{"compound": "argutite (GeO2)", "system": "(001) plane strained biaxially by +0.75%", "method": "rigid-ion Morse (force field)", "total energy per atom referenced to zero strain [meV atom⁻¹]": 1.606, "mean in-plane stress σ∥ (positive = tensile) [GPa]": 3.584}